[DD-r2SCANH] WS3 (tungsten trisulfide) in Pbcn, no. 60, under 1 GPa pressure (remark: doubtful: the step to a band edge, which was taken from another method's bands, may not hold here): calculated energy gap = 1.22 eV
[SCAN+rVV10] SmB5C in P4mm, no. 99, (001) plane strained biaxially by +0.5%: volume per atom = 9.6 Å^3/atom
[HSE12s] La2SnBr2 in P-3m1: calculated E_g^dir = 0.646 eV
[LDA] C6H10S2 in P21/c, +1.5% biaxial strain in the (001) plane: harmonic average of the effective mass of holes over crystal directions = 1.562 m0
[PBEsol] CoPd5 in C2/m, no. 12: volume per atom = 14.0 Å^3/atom
[HSE12] epsilon-bismuth oxide, (001) plane strained biaxially by -3.6%: calculated E_g^dir = 3.269 eV [experiment: unstrained Bi2O3 (β, tetragonal, P-421c): band gap 2.58 eV]
[HSE06] Al3BP4 in R3m: electron band mass = 0.35 m0
[PBEsol] LaFe2Ga in P63/mmc, on the lattice of LaFe2Si: near-Fermi-level density of states (DOS, window half-width ≈ 0.2 eV) = 0.745 states/eV per atom, spin polarisation of the electronic states near the Fermi level = 31.62 %, Hill shear modulus = 43.11 GPa, E_VRH = 115.8 GPa, elastic stiffness constant C11 = 276.6 GPa, elastic stiffness constant C12 = 130.2 GPa
[MACE-MPA-0 (machine-learned potential)] Mn3CoAl4 in P4/mmm, no. 123: volume per atom = 12.9 Å^3/atom
[r2SCAN+D3(BJ)] C8H6Se2 in P21/c, no. 14: D_calc = 2.241 g/cc, average nearest-neighbour interatomic distance = 1.216 Å, cell parameter a = 9.172 Å, lattice constant b = 5.788 Å, c-axis lattice parameter = 7.859 Å, β (conventional cell) = 112.5 degrees
[LDA] ZrSnPt2Se8 in Pm (remark: doubtful: it includes the strain energy of another functional's geometry): E − E(P2/m ordering) = -25.48 meV atom⁻¹
[PBEsol] LaScWO6 in P312, no. 149 (remark: doubtful): harmonic average of the effective mass of holes over crystal directions = 2.087 m0
[r2SCAN] Cd6Mg2Se5Te3 in P3m1: formation energy per atom = -0.82 eV atom⁻¹
[r2SCAN+D3(BJ)] ZrMoS2Te2 in P3m1, no. 156: near-Fermi-level density of states (DOS, window half-width ≈ 0.2 eV) = 0.282 states/eV per atom
[r2SCAN] rock-salt niobium carbide: near-Fermi-level density of states (DOS, window half-width ≈ 0.2 eV) = 0.351 states/eV per atom, average Fermi velocity = 8.440 10⁵ m/s
[CHGNet 0.3.0 (machine-learned potential)] PdPt5 in C2/m, no. 12, -0.75% uniaxial strain parallel to [010]: volume per atom = 15.6 Å^3/atom